Simulation summary

Task: estimate the CCSD(T)//ωB97X-D3(BJ) result for the gas-phase electron-impact dissociative ionization e + CoCl2Br → CoCl2⁺ + Br + 2e (remark: not checked against measurements; some of this molecule's thresholds have a large triples correction).
Answer: thermodynamic threshold (T = 0 K) 11.89 eV

Q: What does transition-state theory on HSE06-D3(BJ)//r2SCAN+rVV10 give for MoO2Cl2 adsorbed on a full inhibitor layer of (diethylamino)trimethylsilane (bound by SiMe3(NEt2) + H* → SiC3H9* + C4H11N; 2.8 per nm²), less one molecule per cell, on amorphous SiO2 with 4.1 OH/nm² (surface cell area 1.45 nm²) (remark: not checked against measurements; one patch of a glass that a learned potential made; the slab has a lower form; with estimated vibrations)?
A: The log10 of the molecular desorption rate constant in s⁻¹ at 250 °C is 11.3 and the log10 of the molecular desorption rate constant in s⁻¹ at 400 °C is 12.7.

Q: What does ωB97M-V//ωB97X-D3(BJ) give for the gas-phase dissociation CoCp(C2H4)2⁻ → CoCp(C2H4)⁻ + C2H4 (remark: not checked against measurements; the double hybrid and the other functionals disagree; spin-contaminated)?
A: The D(0 K) is 0.36 eV.

Q: What does RPBE on r2SCAN geometries give for an Ag(Ti) center in tetragonal dititanium nitride (Ti2N) (P42/mnm) (remark: not checked against measurements)?
A: The solution energy of Ag relative to bulk Ag and bulk Ti is 3.98 eV.

Task: estimate the B2GP-PLYP-D3(BJ)//ωB97X-D3(BJ) result for the gas-phase dissociative ionization e⁻ + Co(allyl)(CO) → Co(allyl) + CO⁺ + 2 e⁻ (remark: not checked against measurements).
Answer: thermodynamic threshold (T = 0 K) 16.12 eV

Task: estimate the rev-vdW-DF2 result for Ni-terminated δ-Ni2Si(100) with W substituted for one first-layer Ni atom (crystal axes b, a, c in order of increasing length) (remark: this method missed its lab check on pure metals; the clean slab may be magnetic; run without spin, though it may be magnetic).
Answer: substitution energy ΔE_sub (W source: solid W, Ni sink: bulk ferromagnetic Ni) 2.56 eV

Task: estimate the PBE0-D3(BJ)//ωB97X-D3(BJ) result for the reaction SiF3(NH2)(g) + e⁻ → SiF3(g) + NH2⁻(g) (remark: not checked against measurements).
Answer: thermodynamic threshold (T = 0 K) 4.36 eV

Task: estimate the r2SCAN-D4//ωB97X-D3(BJ) result for the gas-phase dissociative ionization e⁻ + Ni(CO)2(PMe3) → Ni(CO)(PMe3)⁺ + CO + 2 e⁻ (remark: not checked against measurements; the double hybrid and the other functionals disagree).
Answer: thermodynamic threshold (T = 0 K) 8.57 eV

Task: estimate the harmonic transition-state theory on rev-vdW-DF2 result for the reaction Ru(CH2CHCHCH2)(PhEt)* → Ru(CH2CHCHCH)(PhEt)* + H* on Ru(0001) precovered with 7.5 NH per nm² (1.59 nm² cell, PhEt: ethylbenzene) (remark: this method missed its lab check on clean surfaces' barriers; may be too fast, as any rise to the separated fragments isn't counted).
Answer: log10 kf(200 °C) in s⁻¹ 8.2, log10 kf(300 °C) in s⁻¹ 9.2, log10 kf(400 °C) in s⁻¹ 9.9 and log₁₀ of the reaction probability per gas-surface collision at 300 °C, without blocking by the layer -0.6

Task: estimate the rev-vdW-DF2 result for subsurface interstitial H under the Al/Ir-terminated IrAl(110) surface (the most weakly bound atom of an adsorbed layer of 9.8 H atoms/nm² (5 per cell), with the others left on the surface, most stable site 2.15 to 4.3 Å deep).
Answer: height of H relative to the top atomic plane of the clean surface -2.98 Å, H–Ir NN distance 1.69 Å, H–Al NN distance 1.93 Å, shortest distance from this hydrogen atom to another hydrogen atom of the layer 4.37 Å and q_Bader(H) -0.35 e

Q: What does harmonic transition-state theory on optB88-vdW//rev-vdW-DF2 give for the reaction SiCl2N(CH3)2* → SiClN(CH3)2* + Cl* on Si-terminated NiSi2(111) (remark: the same calculation in rev-vdW-DF2 missed its lab check on barriers)?
A: The log10 kf(200 °C) in s⁻¹ is 4.1, the log10 kf(300 °C) in s⁻¹ is 5.3, the log10 kf(400 °C) in s⁻¹ is 6.2 and the log10 of the reverse rate constant in s⁻¹ at 300 °C, per site at unit coverages is 4.2.

Q: What does RPBE//rev-vdW-DF2 give for CH3CC* → CH2CC* + H* on Co(0001) (remark: not checked against measurements)?
A: The reaction energy with each species adsorbed separately is 0.45 eV.